Computed values

Calculations on orthorhombic La₂RhIrAl₄ [Amm2] with DFT (r2SCAN) yield an EFG tensor eigenvalue V_zz for Rh of 13.7 ×10²¹ V/m² and a η of the EFG at Rh of 0.08.

Calculations on rhombohedral K₈I₃Br₄Cl [R-3m] with r2SCAN+rVV10 yield an EFG tensor eigenvalue V_zz for I of -2.69 ×10²¹ V/m², a η of the EFG at I of 0.26, an I quadrupolar coupling constant C_Q (absolute value) of 44.7 MHz, a highest NQR transition frequency for I of 13.2 MHz, an EFG tensor eigenvalue V_zz for Cl of 0.86 ×10²¹ V/m² and a η of the EFG at Cl of 0.00.

Calculations on tetragonal Ca₂RhIr₃Si₄ [P-4m2] with DFT (r2SCAN) yield an EFG tensor eigenvalue V_zz for Ca of 1.27 ×10²¹ V/m², a η of the EFG at Ca of 0.19, a Ca quadrupolar coupling constant C_Q (absolute value) of 1.25 MHz, a highest NQR transition frequency for Ca of 0.266 MHz, an EFG tensor eigenvalue V_zz for Rh of 5.79 ×10²¹ V/m² and a η of the EFG at Rh of 0.00.

With DFT (r2SCAN), we obtain for tetragonal Hf₄NbRu₅ [P4/mmm] an EFG tensor eigenvalue V_zz for Nb of 0.58 ×10²¹ V/m², a η of the EFG at Nb of 0.00, a Nb quadrupolar coupling constant C_Q (absolute value) of 4.52 MHz and a highest NQR transition frequency for Nb of 0.753 MHz.

Calculations on tetragonal LaNiAsO [P4/nmm] with DFT (r2SCAN) yield an EFG tensor eigenvalue V_zz for O of 0.95 ×10²¹ V/m², a η of the EFG at O of 0.00, an O quadrupolar coupling constant C_Q (absolute value) of 0.591 MHz and a highest NQR transition frequency for O of 0.177 MHz.

With r2SCAN+U, we obtain for CuGeTeO6 [C2/c] an EFG tensor eigenvalue V_zz for Cu of 22.0 ×10²¹ V/m², a η of the EFG at Cu of 0.76, a Cu quadrupolar coupling constant C_Q (absolute value) of 117 MHz, a highest NQR transition frequency for Cu of 64.0 MHz, an EFG tensor eigenvalue V_zz for Ge of -5.18 ×10²¹ V/m² and a η of the EFG at Ge of 0.59.

Calculations on Ti5AgSb3 [P63/mcm] with DFT (r2SCAN) yield an EFG tensor eigenvalue V_zz for Ag of -7.56 ×10²¹ V/m², a η of the EFG at Ag of 0.41, an EFG tensor eigenvalue V_zz for Sb of 4.11 ×10²¹ V/m², a η of the EFG at Sb of 0.24, a Sb quadrupolar coupling constant C_Q (absolute value) of 53.9 MHz and a highest NQR transition frequency for Sb of 16.0 MHz.

With DFT (r2SCAN), we obtain for hexagonal LaZnSn [P-6m2] an EFG tensor eigenvalue V_zz for La of 2.89 ×10²¹ V/m², a η of the EFG at La of 0.00, a La quadrupolar coupling constant C_Q (absolute value) of 14.4 MHz, a highest NQR transition frequency for La of 3.08 MHz, an EFG tensor eigenvalue V_zz for Zn of 1.46 ×10²¹ V/m² and a η of the EFG at Zn of 0.00.

Calculations on tetragonal Ca₂Rh₅Ga₂Ge [P4/mbm] with DFT (r2SCAN) yield an EFG tensor eigenvalue V_zz for Ca of 3.45 ×10²¹ V/m², a η of the EFG at Ca of 0.95, a Ca quadrupolar coupling constant C_Q (absolute value) of 3.41 MHz, a highest NQR transition frequency for Ca of 0.658 MHz, an EFG tensor eigenvalue V_zz for Ga of 1.01 ×10²¹ V/m² and a η of the EFG at Ga of 0.17.

With DFT (r2SCAN), we obtain for monoclinic Ca₂Cu₃Ga₂ [C2/m] an EFG tensor eigenvalue V_zz for Ca of 2.38 ×10²¹ V/m², a η of the EFG at Ca of 0.94, a Ca quadrupolar coupling constant C_Q (absolute value) of 2.35 MHz, a highest NQR transition frequency for Ca of 0.455 MHz, an EFG tensor eigenvalue V_zz for Ga of -3.06 ×10²¹ V/m² and a η of the EFG at Ga of 0.37.

Calculations on cubic Mg₃Al₂ [P4₁32] with DFT (r2SCAN) yield an EFG tensor eigenvalue V_zz for Mg of 0.57 ×10²¹ V/m², a η of the EFG at Mg of 0.24, a Mg quadrupolar coupling constant C_Q (absolute value) of 2.74 MHz, a highest NQR transition frequency for Mg of 0.813 MHz, an EFG tensor eigenvalue V_zz for Al of 0.16 ×10²¹ V/m² and a η of the EFG at Al of 0.00.

Calculations on monoclinic Fe₃(PO₄)₂(OH)₂ [P2₁/c] with r2SCAN+U yield an EFG tensor eigenvalue V_zz for H of 3.52 ×10²¹ V/m², a η of the EFG at H of 0.07, a H quadrupolar coupling constant C_Q (absolute value) of 0.243 MHz, a highest NQR transition frequency for H of 0.187 MHz, an EFG tensor eigenvalue V_zz for P of 1.21 ×10²¹ V/m² and a η of the EFG at P of 0.47.

With DFT (r2SCAN), we obtain for orthorhombic Ta₂Rh₅Al [Pbam] an EFG tensor eigenvalue V_zz for Ta of -3.91 ×10²¹ V/m², a η of the EFG at Ta of 0.49, a Ta quadrupolar coupling constant C_Q (absolute value) of 300 MHz, a highest NQR transition frequency for Ta of 62.6 MHz, an EFG tensor eigenvalue V_zz for Al of 1.52 ×10²¹ V/m² and a η of the EFG at Al of 0.25.

Calculations on tetragonal CrRhPt₂ [I4/mmm] with DFT (r2SCAN) yield an EFG tensor eigenvalue V_zz for Rh of -4.56 ×10²¹ V/m² and a η of the EFG at Rh of 0.00.

Calculations on rhombohedral ScCoNi₂Ga₄ [R-3m] with DFT (r2SCAN) yield an EFG tensor eigenvalue V_zz for Sc of 0.43 ×10²¹ V/m², a η of the EFG at Sc of 0.00, a Sc quadrupolar coupling constant C_Q (absolute value) of 2.31 MHz, a highest NQR transition frequency for Sc of 0.495 MHz, an EFG tensor eigenvalue V_zz for Co of 0.04 ×10²¹ V/m² and an EFG tensor eigenvalue V_zz for Ni of 0.57 ×10²¹ V/m².

With DFT (r2SCAN), we obtain for monoclinic MnGe₂ [C2/m] an EFG tensor eigenvalue V_zz for Mn of -2.73 ×10²¹ V/m², a η of the EFG at Mn of 0.03, a Mn quadrupolar coupling constant C_Q (absolute value) of 21.8 MHz and a highest NQR transition frequency for Mn of 6.55 MHz.